Simulation summary

Calculations on a (110)-oriented surface of MoRh2Zn (space group P4/mmm) (7.9 Å slab) with DFT (PBEsol) yield a density of states within about 0.2 eV of the Fermi energy of 0.759 states/eV per atom.
Calculations on a 2D form of Hf2SnS6 (space group P-31m) (1L) with TM yield an ionization energy of 6.67 eV.
With r2SCAN+D3(BJ)-ATM+SOC, we obtain for the neutral point defect V_Pd (5-fold site) in La2Pd3AuAs4 (space group P-4m2) (30 atoms/cell) a density of states within about 0.4 eV of the Fermi energy of 0.387 states/eV per atom.
Calculations on a (11-20)-oriented surface of InSiO3 (space group P-31m) (4.8 Å slab) with HSE06 hybrid DFT yield a CBM depth below vacuum of 4.17 eV.